Computed values

* PdLaAs2 [Cmcm], (010) slab, top layer As, then La: r2SCAN vertical relaxation of surface arsenic (negative towards the centre of the slab) -0.15 Å
* AuCeGe [P63mc], (10-10) slab, top layer half a layer of Ce, then AuGe: r2SCAN vertical relaxation of surface cerium (negative towards the centre of the slab) -0.29 Å
* anti-K2NiF4-type Ba4Sb2O, (001) slab, top layer Ba, then Sb: r2SCAN+rVV10 vertical relaxation of surface barium (negative towards the centre of the slab) -0.01 Å
* SnInAgSc [Pmmm], (111) slab, top layer SnInAgSc, then SnInAgSc: r2SCAN vertical relaxation of surface indium (negative towards the centre of the slab) 0.22 Å, vertical relaxation of surface scandium (negative towards the centre of the slab) -0.14 Å, vertical relaxation of surface silver (negative towards the centre of the slab) -0.01 Å, vertical relaxation of surface tin (negative towards the centre of the slab) 0.15 Å
* Hf2CuGe4 [Cmcm], (001) surface, ending in Hf2CuGe4 over Hf2CuGe4: r2SCAN vertical relaxation of surface hafnium (negative towards the centre of the slab) -0.16 Å, vertical relaxation of surface copper (negative towards the centre of the slab) -0.09 Å
* Rh5Ge3 [Pbam], (010) surface, ending in half a plane of RhGe over Rh: r2SCAN vertical relaxation of surface rhodium (negative towards the centre of the slab) -0.38 Å, vertical relaxation of surface germanium (negative towards the centre of the slab) -0.23 Å
* KLi2(OH)3 [P21/m], (100) surface, ending in H over O: r2SCAN+rVV10 vertical relaxation of surface hydrogen (negative towards the centre of the slab) 0.21 Å
* Cr5KS8 [C2/m], (20-1) slab, top layer half a layer of K, then CrS: r2SCAN vertical relaxation of surface potassium (negative towards the centre of the slab) -0.51 Å
* W2InScO8 [P-3m1], (01-12) slab, top layer O, then O: r2SCAN+U vertical relaxation of surface oxygen (negative towards the centre of the slab) -0.15 Å
* In2AsP [P-4m2], (112) surface, ending in In2AsP over In2AsP: r2SCAN+rVV10 vertical relaxation of surface indium (negative towards the centre of the slab) -0.46 Å, vertical relaxation of surface phosphorus (negative towards the centre of the slab) 0.19 Å, vertical relaxation of surface arsenic (negative towards the centre of the slab) 0.31 Å
* Bi2CaO4 [C2/c], (110) slab, top layer Bi, then CaO3: r2SCAN vertical relaxation of surface bismuth (negative towards the centre of the slab) -0.05 Å
* CuFeO5P [Pnma], (001) slab, top layer 2 O, then Fe: r2SCAN+U vertical relaxation of surface oxygen (negative towards the centre of the slab) 0.04 Å
* Ga2Mg4Sr [Cmmm], (131) slab, top layer Ga, then 2 Mg: r2SCAN vertical relaxation of surface gallium (negative towards the centre of the slab) -0.18 Å
* Sr2CrMoO6 [C2/m], (20-1) surface, ending in half a plane of Cr over 2 O: r2SCAN+U vertical relaxation of surface chromium (negative towards the centre of the slab) -0.35 Å
* MgSc2Si2 [P4/mbm], (201) slab, top layer Si, then Sc: r2SCAN vertical relaxation of surface silicon (negative towards the centre of the slab) 0.02 Å
* Ba3As4 [Fdd2], (010) slab, top layer BaAs, then BaAs2: r2SCAN+rVV10 vertical relaxation of surface arsenic (negative towards the centre of the slab) -0.05 Å, vertical relaxation of surface barium (negative towards the centre of the slab) -0.03 Å
* low-temperature orthorhombic CuLa2O4, (110) slab, top layer half a layer of Cu, then La: r2SCAN vertical relaxation of surface copper (negative towards the centre of the slab) -0.47 Å
* Hf3Zr3GaSb2 [P-62m], (10-10) surface, ending in Zr over Sb: r2SCAN vertical relaxation of surface zirconium (negative towards the centre of the slab) -0.27 Å
* Cu2BaTe2 [Pnma], (100) slab, top layer Ba, then Te: r2SCAN+rVV10 vertical relaxation of surface barium (negative towards the centre of the slab) -0.63 Å
* parakeldyshite (ZrNa2Si2O7), (011) slab, top layer Na, then O: r2SCAN vertical relaxation of surface sodium (negative towards the centre of the slab) -0.11 Å
* CaY5Se6 [C2/m], (001) surface, ending in half a plane of CaY2 over 3 Se: r2SCAN vertical relaxation of surface yttrium (negative towards the centre of the slab) -0.25 Å, vertical relaxation of surface calcium (negative towards the centre of the slab) -0.03 Å
* LaFe2Ge2 [I4/mmm], (101) surface, ending in Ge over Fe: r2SCAN vertical relaxation of surface germanium (negative towards the centre of the slab) -0.12 Å
* AgBS2 [C2/c], (11-1) surface, ending in S over B: r2SCAN+rVV10 vertical relaxation of surface sulfur (negative towards the centre of the slab) 0.17 Å
* TcUC2 [Pnma], (100) slab, top layer UTc, then C: r2SCAN vertical relaxation of surface uranium (negative towards the centre of the slab) -0.08 Å, vertical relaxation of surface technetium (negative towards the centre of the slab) -0.29 Å
* AlK3Cs6Sb4 [P63/mmc], (10-11) slab, top layer half a layer of K, then half a layer of Sb, half a layer of K and Cs: r2SCAN+rVV10 vertical relaxation of surface potassium (negative towards the centre of the slab) -0.01 Å
* EuCsS2 [R-3m], (10-14) slab, top layer S, then CsEu: r2SCAN+rVV10 vertical relaxation of surface sulfur (negative towards the centre of the slab) -0.05 Å
* AgMgO2 [Cmmm], (130) surface, ending in half a plane of AgMg over O: r2SCAN vertical relaxation of surface magnesium (negative towards the centre of the slab) -0.67 Å, vertical relaxation of surface silver (negative towards the centre of the slab) -0.35 Å
* MgCaP2O7 [P-1], (100) slab, top layer O, then O: r2SCAN vertical relaxation of surface oxygen (negative towards the centre of the slab) -0.38 Å
* Au2Gd5Sb [I4/mcm], (101) slab, top layer half a layer of Gd, then Gd and Au: r2SCAN vertical relaxation of surface gadolinium (negative towards the centre of the slab) -0.23 Å
* AlTiN2 [P4/mmm], (110) surface, ending in AlTiN2 over AlTiN2: r2SCAN vertical relaxation of surface aluminum (negative towards the centre of the slab) -0.10 Å, vertical relaxation of surface titanium (negative towards the centre of the slab) -0.10 Å
* IrTbGe2 [Immm], (001) slab, top layer half a layer of Tb, then 2 Ge: r2SCAN vertical relaxation of surface terbium (negative towards the centre of the slab) -0.42 Å
* Pd3Ge [Cmcm], (001) slab, top layer Pd, then PdGe: r2SCAN vertical relaxation of surface palladium (negative towards the centre of the slab) -0.18 Å